First-principles data

Formula  Space group  Method  Result
junction between Ga0.875In0.125As and Al0.5625In0.4375P, pseudomorphic on Ga0.875In0.125As(001)  -  HSE06+SOC  electron barrier from the first layer into the second 0.268 eV; hole barrier from the first layer into the second 0.759 eV; calculated first layer's gap 1.05 eV; calculated second layer's gap 2.08 eV
P42/nmc ZrO2(001) on Fd-3m Gd2Ti2O7(100)  -  r²SCAN+rVV10  work of separation 1.98 J/m²; shortest distance across 1.97 Å; interface dipole 0.579 eV
In2Se3 (10-10) (P61) covered by YVO4 (100) (I41/amd)  -  r²SCAN+rVV10 with HSE06 band edges  valence offset (film less substrate) -2.51 eV; conduction offset (film less substrate) 0.0782 eV
Ca2PbTiO6  P21/c  r2SCAN  volume 12.3 Å³ per atom